formula & symmetry & case & functional & remark & formation energy [eV per atom] \\
\hline
HgHI & P1 & 2D sheet, 1 layer & r²SCAN+D3(BJ) & - & -0.3 \\
SnPtO4 & C2/m & sheet, 1 layer & r²SCAN+rVV10 & doubtful: it includes the strain energy of another functional's geometry & -1.1 \\
Ga7N3As4 & R3 & - & PBEsol & - & -0.3 \\
HfZr2Ti3Sn3 & Amm2 & - & r2SCAN & - & -0.5 \\